Simulation summary

Compound, Space group, System, Method, Remark, Result
WNiP₂, P6₃/mmc, relaxed using the r2SCAN functional, PBEsol + Boltzmann transport with a constant mean free path, the same calculation in r2SCAN missed its lab check, ordinary weak-field Hall coefficient at 295 K (negative if electron-like) (field along a) 0.423 ×10⁻¹⁰ m³/C; ordinary weak-field Hall coefficient at 295 K (negative if electron-like) (field along c) -9.17 ×10⁻¹⁰ m³/C; ordinary weak-field Hall coefficient at 295 K (negative if electron-like) (averaged over directions) -2.77 ×10⁻¹⁰ m³/C
gaseous Nb(NtBu)(NEt2), -, name: (tert-butylimido)(diethylamido)niobium, ωB97X-D3(BJ), a ground state's spin is unsure, zero-point energy 7.234 eV